First-principles data

Pu2Na3F8 in Cmmm; r2SCAN+U; states at the Fermi level 0.41 per eV per atom
MoAs2S in C2/m; DFT-r2SCAN; states at the Fermi level 0.18 per eV per atom
Y3LaB24 in Pmmm; DFT-r2SCAN; states at the Fermi level 0.12 per eV per atom
Al2Ca3Ge2 in Immm; DFT-r2SCAN; states at the Fermi level 0.25 per eV per atom
Ga2ZnLa in Cmcm; DFT-r2SCAN; states at the Fermi level 0.38 per eV per atom
HfSb in P63/mmc; DFT-r2SCAN; states at the Fermi level 0.52 per eV per atom
Ag3InCl7 in Cm; r2SCAN+rVV10; states at the Fermi level 0.38 per eV per atom
SnGa3In6 in R32; DFT-r2SCAN; states at the Fermi level 0.37 per eV per atom
Fe6Mn2Cr in C2/m; DFT-r2SCAN; states at the Fermi level 0.52 per eV per atom
CrGeOS in R3m; r2SCAN+rVV10; states at the Fermi level 0.30 per eV per atom
BiSn3Mg4Ba2 in P-4m2; DFT-r2SCAN; states at the Fermi level 0.16 per eV per atom
TiBi25O39 in P1; r2SCAN+U; states at the Fermi level 0.13 per eV per atom
GaRuCoCr in F-43m; DFT-r2SCAN; states at the Fermi level 0.076 per eV per atom
Al2Ca3Si4 in C2/m; DFT-r2SCAN; states at the Fermi level 0.061 per eV per atom
Mg15Hf in P-6m2; DFT-r2SCAN; states at the Fermi level 0.45 per eV per atom
Ti2Al in Pnma; DFT-r2SCAN; states at the Fermi level 0.53 per eV per atom